DFT results

Calculations on 2H delafossite GaCuO$_2$ with r2SCAN meta-GGA yield a field gradient Vzz (Cu) of -7.85 ×10²¹ V/m², a field gradient's asymmetry (Cu) of 0.00, a quadrupole coupling size (Cu) of 41.7 MHz, a highest NQR line (Cu) of 20.9 MHz, a field gradient Vzz (Ga) of 2.92 ×10²¹ V/m² and a field gradient's asymmetry (Ga) of 0.00.